{"formula": "MgPd6Au5", "sg": "Immm", "xc": "r2SCAN meta-GGA", "Bader partial charge averaged over Mg sites [e]": 1.63, "Bader partial charge averaged over Pd sites [e]": -0.10, "Bader partial charge averaged over Au sites [e]": -0.20}
{"formula": "HfCo₂SiC", "sg": "Cmcm", "xc": "r2SCAN meta-GGA", "Bader partial charge averaged over Hf sites [e]": 1.94, "Bader partial charge averaged over Co sites [e]": -0.28, "Bader partial charge averaged over Si sites [e]": 0.16, "Bader partial charge averaged over C sites [e]": -1.54}
{"formula": "Zr₃Mo", "sg": "P4/mmm", "xc": "r2SCAN meta-GGA", "Bader partial charge averaged over Zr sites [e]": 0.46, "Bader partial charge averaged over Mo sites [e]": -1.39}
{"formula": "Pd₂OF₂", "sg": "P1", "xc": "r2SCAN meta-GGA", "Bader partial charge averaged over Pd sites [e]": 1.02, "Bader partial charge averaged over O sites [e]": -0.80, "Bader partial charge averaged over F sites [e]": -0.62}
{"formula": "GdCrTeO₆", "sg": "P3̄1c", "xc": "r²SCAN+U", "Bader partial charge averaged over Gd sites [e]": 2.30, "Bader partial charge averaged over Cr sites [e]": 1.89, "Bader partial charge averaged over Te sites [e]": 3.43, "Bader partial charge averaged over O sites [e]": -1.27}
{"formula": "Hf₄FeCoP₂", "sg": "Pm", "xc": "r2SCAN meta-GGA", "Bader partial charge averaged over Hf sites [e]": 1.50, "Bader partial charge averaged over Fe sites [e]": -1.21, "Bader partial charge averaged over Co sites [e]": -1.44, "Bader partial charge averaged over P sites [e]": -1.68}
{"formula": "La₃Ti₂O₄N₃", "sg": "Immm", "xc": "r2SCAN meta-GGA", "Bader partial charge averaged over La sites [e]": 2.03, "Bader partial charge averaged over Ti sites [e]": 2.16, "Bader partial charge averaged over O sites [e]": -1.37, "Bader partial charge averaged over N sites [e]": -1.65}
{"formula": "CaRu₂Zn₃", "sg": "P6/mmm", "xc": "r2SCAN meta-GGA", "Bader partial charge averaged over Ca sites [e]": 1.38, "Bader partial charge averaged over Ru sites [e]": -0.72, "Bader partial charge averaged over Zn sites [e]": 0.02}
{"formula": "SrCoRhO6", "sg": "P1", "xc": "r²SCAN+U", "Bader partial charge averaged over Sr sites [e]": 1.71, "Bader partial charge averaged over Co sites [e]": 1.70, "Bader partial charge averaged over Rh sites [e]": 1.95, "Bader partial charge averaged over O sites [e]": -0.89}
{"formula": "Sc3InGa2", "sg": "P4/mmm", "xc": "r2SCAN meta-GGA", "Bader partial charge averaged over Sc sites [e]": 1.31, "Bader partial charge averaged over In sites [e]": -1.14, "Bader partial charge averaged over Ga sites [e]": -1.40}
{"formula": "Tl₂UGeS₄", "sg": "P2/m", "xc": "r²SCAN+rVV10", "Bader partial charge averaged over Tl sites [e]": 0.59, "Bader partial charge averaged over U sites [e]": 2.06, "Bader partial charge averaged over Ge sites [e]": 0.92, "Bader partial charge averaged over S sites [e]": -1.04}
{"formula": "YPtGeSi", "sg": "Cmcm", "xc": "r2SCAN meta-GGA", "Bader partial charge averaged over Y sites [e]": 1.76, "Bader partial charge averaged over Pt sites [e]": -2.21, "Bader partial charge averaged over Ge sites [e]": -0.68, "Bader partial charge averaged over Si sites [e]": 1.13}
{"formula": "Ca₆PdBi₂", "sg": "P6̄2m", "xc": "r²SCAN+rVV10", "Bader partial charge averaged over Ca sites [e]": 1.28, "Bader partial charge averaged over Pd sites [e]": -3.23, "Bader partial charge averaged over Bi sites [e]": -2.23}
{"formula": "Mg₅FeO₆", "sg": "C2/m", "xc": "r²SCAN+U", "Bader partial charge averaged over Mg sites [e]": 1.75, "Bader partial charge averaged over Fe sites [e]": 1.39, "Bader partial charge averaged over O sites [e]": -1.69}
{"formula": "La₂PS", "sg": "P4/mmm", "xc": "r²SCAN+rVV10", "Bader partial charge averaged over La sites [e]": 1.65, "Bader partial charge averaged over P sites [e]": -1.81, "Bader partial charge averaged over S sites [e]": -1.50}
{"formula": "Ca₅PuS₆", "sg": "C2/m", "xc": "r2SCAN meta-GGA", "Bader partial charge averaged over Ca sites [e]": 1.50, "Bader partial charge averaged over Pu sites [e]": 1.60, "Bader partial charge averaged over S sites [e]": -1.52}
{"formula": "Gd₇CoI₁₂", "sg": "P1", "xc": "r²SCAN+rVV10", "Bader partial charge averaged over Gd sites [e]": 1.54, "Bader partial charge averaged over Co sites [e]": -2.45, "Bader partial charge averaged over I sites [e]": -0.69}
{"formula": "CaGdCuS3", "sg": "Cmcm", "xc": "r2SCAN meta-GGA", "Bader partial charge averaged over Ca sites [e]": 1.55, "Bader partial charge averaged over Gd sites [e]": 1.89, "Bader partial charge averaged over Cu sites [e]": 0.38, "Bader partial charge averaged over S sites [e]": -1.27}
{"formula": "ScRhPdPt", "sg": "Pmmm", "xc": "r2SCAN meta-GGA", "Bader partial charge averaged over Sc sites [e]": 1.66, "Bader partial charge averaged over Rh sites [e]": -0.42, "Bader partial charge averaged over Pd sites [e]": -0.40, "Bader partial charge averaged over Pt sites [e]": -0.84}
{"formula": "orthorhombic CoTe2", "sg": "Pnnm", "xc": "r2SCAN meta-GGA", "Bader partial charge averaged over Co sites [e]": 0.24, "Bader partial charge averaged over Te sites [e]": -0.12}
{"formula": "ThRhH₆", "sg": "R3̄m", "xc": "r2SCAN meta-GGA", "Bader partial charge averaged over Th sites [e]": 2.32, "Bader partial charge averaged over Rh sites [e]": -0.07, "Bader partial charge averaged over H sites [e]": -0.38}
{"formula": "Y₁₁Mg₉Pt₄", "sg": "Cmmm", "xc": "r2SCAN meta-GGA", "Bader partial charge averaged over Y sites [e]": 1.26, "Bader partial charge averaged over Mg sites [e]": -0.16, "Bader partial charge averaged over Pt sites [e]": -2.97}
{"formula": "V₂NiRh", "sg": "I4/mmm", "xc": "r2SCAN meta-GGA", "Bader partial charge averaged over V sites [e]": 0.91, "Bader partial charge averaged over Ni sites [e]": -0.63, "Bader partial charge averaged over Rh sites [e]": -1.20}
{"formula": "Cu₃Au₄Ga", "sg": "Cmmm", "xc": "r2SCAN meta-GGA", "Bader partial charge averaged over Cu sites [e]": 0.23, "Bader partial charge averaged over Au sites [e]": -0.27, "Bader partial charge averaged over Ga sites [e]": 0.37}
{"formula": "Ca₂Si₅N₈", "sg": "Cc", "xc": "r2SCAN meta-GGA", "Bader partial charge averaged over Ca sites [e]": 1.55, "Bader partial charge averaged over Si sites [e]": 3.19, "Bader partial charge averaged over N sites [e]": -2.38}
{"formula": "Cu6AuZn5", "sg": "Immm", "xc": "r2SCAN meta-GGA", "Bader partial charge averaged over Cu sites [e]": -0.07, "Bader partial charge averaged over Au sites [e]": -0.72, "Bader partial charge averaged over Zn sites [e]": 0.23}
{"formula": "TlCuMnCl₆", "sg": "C2", "xc": "r²SCAN+U+rVV10", "Bader partial charge averaged over Tl sites [e]": 0.81, "Bader partial charge averaged over Cu sites [e]": 1.03, "Bader partial charge averaged over Mn sites [e]": 1.60, "Bader partial charge averaged over Cl sites [e]": -0.57}
{"formula": "La₂Ag₃ZnIn₄", "sg": "P4̄m2", "xc": "r2SCAN meta-GGA", "Bader partial charge averaged over La sites [e]": 1.55, "Bader partial charge averaged over Ag sites [e]": -0.77, "Bader partial charge averaged over Zn sites [e]": -0.25, "Bader partial charge averaged over In sites [e]": -0.13}
{"formula": "Ti2NiIr2AuAl2", "sg": "P-4m2", "xc": "r2SCAN meta-GGA", "Bader partial charge averaged over Ti sites [e]": 1.49, "Bader partial charge averaged over Ni sites [e]": -0.70, "Bader partial charge averaged over Ir sites [e]": -2.36, "Bader partial charge averaged over Au sites [e]": -1.22, "Bader partial charge averaged over Al sites [e]": 1.83}
{"formula": "LiTbP₄O₁₂", "sg": "C2/c", "xc": "r2SCAN meta-GGA", "Bader partial charge averaged over Li sites [e]": 0.91, "Bader partial charge averaged over Tb sites [e]": 2.38, "Bader partial charge averaged over P sites [e]": 3.89, "Bader partial charge averaged over O sites [e]": -1.57}
{"formula": "Sr₂Pt₆AlB", "sg": "R3̄m", "xc": "r2SCAN meta-GGA", "Bader partial charge averaged over Sr sites [e]": 1.42, "Bader partial charge averaged over Pt sites [e]": -0.86, "Bader partial charge averaged over Al sites [e]": 2.00, "Bader partial charge averaged over B sites [e]": 0.29}
{"formula": "Ti7Bi4", "sg": "C2/m", "xc": "r2SCAN meta-GGA", "Bader partial charge averaged over Ti sites [e]": 0.81, "Bader partial charge averaged over Bi sites [e]": -1.41}